Calculated properties

Ba₂AgNi₃F₁₂ in C2/m / r²SCAN+U / electrons per atom (filled shells, F 2p) 5.7 / band centre from the valence band top (filled shells, F 2p) -3.33 eV
C₁₈H₁₀F₂N₂O₄ in P1̄ / r²SCAN+rVV10 / electron density of states mass 7.4 m_e / effective density of conduction states at 300 K 5e+20 per cm³ / distance to the next conduction band 0.01 eV / hole mass 7.8 m_e / hole density of states mass 9.0 m_e / effective density of valence states at 300 K 6.8e+20 per cm³
TlCeBr4 in C2/c / r²SCAN+U shifted to the HSE06 gap / refractive index at 589 nm (at 56° from c) 1.81 / refractive index at 589 nm (along b) 1.82 / refractive index at 589 nm (at 18° from a) 1.85
Ti₆Cr₇ in R3̄m / DFT-r2SCAN / electrons per atom (filled shells, Ti 3d) 2.9 / band centre from the Fermi level (filled shells, Ti 3d) -1.23 eV / electrons per atom (filled shells, Cr 3d) 5.3 / band centre from the Fermi level (filled shells, Cr 3d) -1.62 eV
RuOBrCl in Imm2 / r²SCAN+rVV10 / mean Bader charge (Ru) 1.51 e / mean Bader charge (O) -0.85 e / mean Bader charge (Br) -0.24 e / mean Bader charge (Cl) -0.42 e
La₆Bi₃Sb₂Te in C2/m / r²SCAN+rVV10 / mean Bader basin volume (La) 24.9 Å³ / mean Bader basin volume (Bi) 46.6 Å³ / mean Bader basin volume (Sb) 45.6 Å³ / mean Bader basin volume (Te) 44.3 Å³
MoRhPd₂ in P4mm / DFT-r2SCAN / field gradient Vzz (Mo) 0.94 ×10²¹ V/m² / field gradient's asymmetry (Mo) 0.00 / quadrupole coupling size (Mo) 0.502 MHz / highest NQR line (Mo) 0.151 MHz / field gradient Vzz (Rh) 3.97 ×10²¹ V/m² / field gradient's asymmetry (Rh) 0.00
Y₆AsS₅ in C2/m / DFT-r2SCAN / plasma frequency 5.45 eV / rms Fermi velocity 7.63 ×10⁵ m/s / resistivity times mean free path 13.4 ×10⁻¹⁶ Ω m² / lowest plasma frequency 5.34 eV / highest plasma frequency 5.61 eV / resistivity times mean free path along best axis 12.9 ×10⁻¹⁶ Ω m²